Calculated properties

Calculations on a (110) slab in vacuum with 5 cation layers cleaved from bulk rock-salt ZnO (space group Fm-3m) (uncovered surfaces) with r2SCAN on r2SCAN+rVV10 geometries (remark: not checked against measurements) yield an energy of the crystal that it was cut from relative to the bulk wurtzite (P63mc) phase of 203.3 meV per cation.